First-principles data

According to DFT (r2SCAN), YAgF4 (space group Cmmm) has a hole mass (along c) of 2.9 m_e and a hole mass (along a) of 8.5 m_e.
According to r2SCAN+U, MgFe(CO3)2 (space group P-1) has a hole mass (at 23° from [101]) of 45 m_e.
At the r2SCAN+rVV10 level, C9H12F9OP (space group R3c) shows a hole mass (along c) of 1.9 m_e.
According to r2SCAN+rVV10, K₂Tl₂S₃ (potassium thallium sulfide) (space group C2/m) has a hole mass (at 30° from the normal to the ab plane) of 0.39 m_e, a hole mass (along b) of 1.8 m_e and a hole mass (at 8° from [10−1]) of 8.6 m_e.
According to r2SCAN+rVV10, C₁₆H₁₉NO₂S (space group P1̄) has a hole mass (along a) of 4.1 m_e.
At the DFT (r2SCAN) level, strontium lanthanum gallate (space group Cmcm) shows a hole mass (along b) of 2.0 m_e, a hole mass (along a) of 2.2 m_e and a hole mass (along c) of 3.4 m_e.
According to DFT (r2SCAN), Rb₂PbCr₂O₈ (rubidium lead chromium oxide) (space group R3̄m) has a hole mass (in the ab plane) of 5.0 m_e and a hole mass (along c) of 13 m_e.
At the r2SCAN+rVV10 level, CsErS2 (space group P63/mmc) shows a hole mass (in the ab plane) of 0.83 m_e and a hole mass (along c) of 11 m_e.
At the DFT (r2SCAN) level, PdPtS₂ (palladium platinum sulfide) (space group Pmna) shows a hole mass (along c) of 0.63 m_e, a hole mass (along b) of 0.98 m_e and a hole mass (along a) of 2.2 m_e.
According to r2SCAN+rVV10, C3H12Ag2Br2N6S3 (space group P2/c) has a hole mass (along a) of 0.85 m_e, a hole mass (along b) of 2.5 m_e and a hole mass (normal to the ab plane) of 44 m_e.
At the DFT (r2SCAN) level, Bi2O3(SeO4) (space group P1) shows a hole mass (at 4° from a) of 3.4 m_e, a hole mass (at 8° from [011]) of 8.1 m_e and a hole mass (at 28° from [01−1]) of 8.8 m_e.
According to r2SCAN+rVV10, Li2SeI6 (space group R-3) has a hole mass (in the ab plane) of 1.2 m_e and a hole mass (along c) of 2.1 m_e.
At the r2SCAN+rVV10 level, C₁₇H₁₆ClCuN₃O₂ (space group P2₁) shows a hole mass (along b) of 11 m_e and a hole mass (along a) of 42 m_e.
According to DFT (r2SCAN), RbNa2AsO4 (space group I-42m) has a hole mass (in the ab plane) of 5.5 m_e and a hole mass (along c) of 14 m_e.
At the DFT (r2SCAN) level, LiYSiO4 (space group P21/c) shows a hole mass (at 14° from [10−1]) of 1.6 m_e, a hole mass (at 25° from [101]) of 4.4 m_e and a hole mass (along b) of 5.8 m_e.
According to DFT (r2SCAN), IrK₂Br₂F₄ (space group C2/m) has a hole mass (at 18° from the normal to the ab plane) of 1.9 m_e, a hole mass (along b) of 3.9 m_e and a hole mass (at 18° from a) of 12 m_e.
At the DFT (r2SCAN) level, Ca₂PuZrN₄ (calcium plutonium zirconium nitride) (space group P2/m) shows a hole mass (at 5° from a) of 0.62 m_e, a hole mass (along b) of 1.4 m_e and a hole mass (at 5° from the normal to the ab plane) of 3.4 m_e.
At the r2SCAN+rVV10 level, tellurium disulfide (space group P3̄m1) shows a hole mass (in the ab plane) of 0.58 m_e and a hole mass (along c) of 0.50 m_e.
At the DFT (r2SCAN) level, Tl₅AtF₈ (space group I4̄) shows a hole mass (in the ab plane) of 2.5 m_e and a hole mass (along c) of 2.6 m_e.
According to r2SCAN+rVV10, C₉H₁₅NO₇ (space group P2₁) has a hole mass (at 2° from a) of 3.6 m_e, a hole mass (along b) of 5.6 m_e and a hole mass (at 2° from the normal to the ab plane) of 13 m_e.
At the r2SCAN+rVV10 level, CePdI₆ (cerium palladium iodide) (space group P3̄1m) shows a hole mass (in the ab plane) of 6.0 m_e and a hole mass (along c) of 2.8 m_e.
At the r2SCAN+rVV10 level, Sc₂CBr₂ (space group R3̄m) shows a hole mass (in the ab plane) of 0.75 m_e and a hole mass (along c) of 13 m_e.
At the r2SCAN+rVV10 level, ordered CdSe₀.₂S₀.₈ (space group R3m) shows a hole mass (in the ab plane) of 0.70 m_e.
At the DFT (r2SCAN) level, FrPaF₆ (francium protactinium fluoride) (space group R3̄) shows a hole mass (in the ab plane) of 2.5 m_e and a hole mass (along c) of 6.4 m_e.